| crystal | space group | system | method | result |
|---|---|---|---|---|
| Ca3Ga2Ge4O14 | C2 | mobile electrons | HSE06 + spin-orbit coupling | maximum S²σ/τ at 300 K 2.6 ×10¹⁰ W/(m K² s); maximum S²σ/τ at 600 K 7.1 ×10¹⁰ W/(m K² s); maximum S²σ/τ at 900 K 13 ×10¹⁰ W/(m K² s) |
| C6H6AgClN4O4 | P-1 | holes | HSE06 + spin-orbit coupling | maximum S²σ/τ at 300 K 12 ×10¹⁰ W/(m K² s); maximum S²σ/τ at 600 K 17 ×10¹⁰ W/(m K² s); maximum S²σ/τ at 900 K 17 ×10¹⁰ W/(m K² s) |
| Al4(P2S6)3 | C2 | electrons | HSE06 + spin-orbit coupling | maximum S²σ/τ at 300 K 12 ×10¹⁰ W/(m K² s); maximum S²σ/τ at 600 K 31 ×10¹⁰ W/(m K² s); maximum S²σ/τ at 900 K 46 ×10¹⁰ W/(m K² s) |
| BaCaZnP2 | Cmc2_1 | mobile electrons | HSE06 + spin-orbit coupling | largest ratio of power factor to scattering time at 600 K with a thermopower of at least 100 μV/K in magnitude 10 ×10¹⁰ W/(m K² s); largest ratio of power factor to scattering time at 900 K with a thermopower of at least 100 μV/K in magnitude 20 ×10¹⁰ W/(m K² s) |